compound & theory & remark & result \\
\hline
Ag diffusion along the (11-21)[1-100] symmetric tilt grain boundary in hcp Ru & r2SCAN meta-GGA & this method missed its lab check & Q ∥ [1-100] (incl. any defect formation) 3.22 eV; Q ∥ [11-2-6] (incl. any defect formation) 3.23 eV; minimum activation energy over directions, referenced to bulk diffusion -1.58 eV; activation enthalpy of s·δ·D_gb relative to volume diffusion, lowest-energy direction -2.06 eV \\
diffusion of fluorine along the Σ3 (111)[1-10] symmetrical tilt grain boundary in face-centered cubic iridium & DFT (PBEsol) & the same calculation in r2SCAN missed its lab check & Q ∥ [1-10] (incl. any defect formation) 2.95 eV; Q ∥ [11-2] (incl. any defect formation) 2.95 eV; minimum activation energy over directions, referenced to bulk diffusion -0.32 eV; activation enthalpy of s·δ·D_gb relative to volume diffusion, lowest-energy direction -0.60 eV \\